reaction Ir(MeCp)(cod)* → Ir(cyclo[CCH2CH2CHCHCH2CH2CH])(MeCp)* + H* on Ir(211) precovered with 5.5 H per nm², 1.82 nm² cell, cod: 1,5-cyclooctadiene by harmonic transition-state theory on r2SCAN+rVV10//rev-vdW-DF2 (remark: the same calculation in rev-vdW-DF2 missed its lab check on clean surfaces' barriers; an adsorbate's ring lies on the surface, and has nearly left its metal; the barrier may be far too high, as the path may not begin at the reactant's lowest pose; may be too fast, as any rise to the separated fragments isn't counted) -> log10 of the forward rate constant in s⁻¹ (200 °C) 8.8, log10 of the forward rate constant in s⁻¹ (300 °C) 9.5, log10 of the forward rate constant in s⁻¹ (400 °C) 9.9